First-principles data

* ZrV2O7 [Pa-3], Ti substituting for Zr, 1 in 4: HSE06 (remark: doubtful: it includes the strain energy of another functional's geometry) substitution energy E_sub 1.53 eV
* monoclinic Rh4Sn3As (rhodium tin arsenide) [Pm], Pt on the Rh site (next to 1 As, 2 Rh and 5 Sn), 1/16 substitution: r²SCAN substitution energy E_sub -0.24 eV